compound & symmetry & case & theory & remark & result \\
\hline
trigonal PtAuIn$_2$ & P$\bar{3}$m1 & - & HSE & - & atomic volume 21.4 A^3/atom \\
Pb2Sn2Se3Te & Pmmm & - & GGA-PBEsol & - & E$_f$ -0.44 eV atom⁻¹ \\
orthorhombic Ca$_2$MnO$_3$ & Immm & - & GGA-PBEsol & - & frequency of the lowest Γ-point optical mode (negative values denote imaginary frequencies) 178.8 cm⁻¹ \\
cubic RuAgZnSn & F$\bar{4}$3m & - & HSEsol & - & density of states within about 0.2 eV of the Fermi energy 0.450 states/eV per atom; average band velocity magnitude at E$_F$ 7.204 10⁵ m/s \\
BaCa2P2 & P-3m1 & +1.5% uniaxial strain along [11-20] & r²SCAN & - & strain energy per atom 1.182 meV per atom; axial stress under uniaxial loading (tensile positive) 0.819 GPa \\
MgCu4Zn & F-43m & - & r2SCAN+SOC & - & E$_f$ -0.06 eV atom⁻¹ \\
rhombohedral SrSc$_2$SnO$_6$ & R3 & external pressure of 4 GPa & WC & - & atomic volume 12.6 A^3/atom \\
cubic PdAlSb & F$\bar{4}$3m & - & GGA-PBEsol & - & E$_f$ -0.46 eV atom⁻¹ \\
orthorhombic LaSc$_3$InN$_5$ & Imm2 & - & rev-vdW-DF2 & doubtful: it includes the strain energy of another functional's geometry & E$_f$ -1.44 eV atom⁻¹ \\
monoclinic PbB$_2$SO$_2$F$_2$ & Cm & - & optB86b-vdW & - & atomic volume 12.6 A^3/atom \\
orthorhombic Mg$_3$MoP$_4$ & Pmn2$_1$ & - & GGA-PBEsol & doubtful & directional harmonic mean hole mass ⟨1/m$_h$*⟩⁻¹ 0.750 m₀ \\
tetragonal WNi$_2$Au & P4/mmm & - & HSE12+SOC & - & density of states within about 0.2 eV of the Fermi energy 0.325 states/eV per atom; average band velocity magnitude at E$_F$ 7.024 10⁵ m/s \\
hexagonal LaAu$_4$Sn & P6/mmm & - & HSE & - & E$_f$ -0.47 eV atom⁻¹ \\
Sc2AlGaN4 & C2/m & +2.4% biaxial strain in the (001) plane & DD-r2SCANH & - & calculated VBM–CBM gap 2.49 eV \\
monoclinic GaSbO$_4$ & P2$_1$/c & - & r²SCAN & - & atomic volume 10.8 A^3/atom \\
cubic WPdNi$_4$ & F$\bar{4}$3m & - & HISS & - & calculated VBM–CBM gap 0.00 eV \\
trigonal NbTiSSe$_3$ & P3m1 & - & HSE06+D3(BJ) & - & C$_{33}$ 69.62 GPa; C$_{44}$ 12.77 GPa; polycrystalline Poisson's ratio ν (Hill average) 0.270 \\
In3AlAs2Sb2 & Cmm2 & - & HSE & without LO-TO splitting & highest optical phonon frequency at Γ 311 cm⁻¹ \\
orthorhombic Ti$_5$Al & Cmmm & - & vdW-DF-cx & - & density of states within about 0.2 eV of the Fermi energy 1.310 states/eV per atom \\
tetragonal LuB$_2$C$_2$ & P4/mbm & - & MACE-MPA-0 (machine-learned potential) & - & E$_f$ -0.50 eV atom⁻¹ \\
orthorhombic MgSeO$_4$ & Cmcm & - & sX-LDA & - & calculated E$_g$^dir 5.363 eV \\
Na2InGaSe4 & I-4 & at 0.5 GPa & r²SCAN & - & frequency of the lowest Γ-point optical mode (negative values denote imaginary frequencies) 54.04 cm⁻¹ \\
tetragonal Cs$_2$Sr$_2$PBi & P4mm & - & r²SCAN & - & E$_f$ -0.90 eV atom⁻¹ \\
orthorhombic ordered Ba$_{0.5}$Sr$_{0.5}$PtGe$_3$ & Amm2 & under uniaxial strain of -1% in the [001] direction & r²SCAN & - & frequency of the lowest Γ-point optical mode (negative values denote imaginary frequencies) 82.25 cm⁻¹ \\